Computed values

| Compound | Space group | System | Method | Remark | Result |
|---|---|---|---|---|---|
| Al3GaP4 | P-43m | - | PBE | - | average volume per atom 20.9 Å^3/atom |
| GeSc2SeTe3 | Imm2 | - | LDA | - | calculated minimum direct band gap 0.329 eV |
| hafnium niobium sulfide (HfNbS4) | P-3m1, #164 | Sc substituting for Hf (ScHf), 1 in 4 | PBEsol | - | density of states N(E) averaged over approximately EF ± 0.4 eV 0.399 states/eV per atom |
| zinc orthosilicate | Pbam, #55 | - | PBEsol | - | incompressibility 186 GPa |
| intermetallic RuPdZnPb | P4mm, #99 | - | PBEsol | - | C13 120.2 GPa; C33 207.7 GPa; C44 41.93 GPa; Poisson's ratio (Hill) 0.371; polycrystalline P-wave velocity 4.085 km s⁻¹; polycrystalline transverse sound velocity 1.851 km s⁻¹ |
| Ge | Ia-3 | (110) surface, 4.9 Å film, hydrogen-capped | PBE | - | ionisation energy 4.87 eV |
| TiTaSi2 | P-6m2 | neutral Si vacancy, 36-atom cell, from the pure elements | PBEsol | doubtful | ΔEf 2.35 eV |
| AgAl | P-6m2 | (11-20) surface, 7.3 Å film | WC | doubtful | density of states N(E) averaged over approximately EF ± 0.2 eV 0.300 states/eV per atom |
| ordered LiMg0.5Zn0.5Ag2 | R-3m, #166 | neutral Li-on-Mg antisite defect (LiMg), 32-atom cell | PBE | - | density of states N(E) averaged over approximately EF ± 0.4 eV 0.306 states/eV per atom |
| ordered W0.5Mo0.5Si2 | - | (100) slab, about 8 Å thick ({001} on the underlying tetragonal axes), with Ge for the outermost Si | PBEsol | - | density of states N(E) averaged over approximately EF ± 0.2 eV 0.530 states/eV per atom |
| LuNiZnIn | F-43m | - | PET-OMat-S (machine-learned potential) | - | ΔHf -0.34 eV per atom |
| intermetallic AuIn2 | - | (110) slab, about 9 Å thick, with Li for the outermost Au | PBEsol | - | mean NN distance 2.860 Å; out-of-plane distance between the outermost atoms 7.980 Å; separation between a replacement atom and the closest atom in the rest of the thin film 2.946 Å |
| Ga3SbAs2(11-20) slab | P3m1, #156 | 10.4 Å film | PBE | - | electron affinity (EA) 4.06 eV |
| cubic perovskite NbBaO3 | - | - | MACE-MPA-0 (machine-learned potential) | - | polycrystalline shear modulus in the Voigt-Reuss-Hill approximation 71.47 GPa; E_Hill 186.0 GPa; C11 287.0 GPa; C12 90.88 GPa; C44 57.71 GPa; Poisson's ratio (Hill) 0.302 |
| MoSiC2 | P-4m2, #115 | B substituting for C (BC), 25% B | r2SCAN | - | density of states N(E) averaged over approximately EF ± 0.4 eV 0.550 states/eV per atom |
| BiSb3Se3Te3 | P1, #1 | - | PBE0 | - | calculated widest gap in the density of states around EF 1.121 eV; calculated energy separation between the highest filled and lowest empty states 1.121 eV |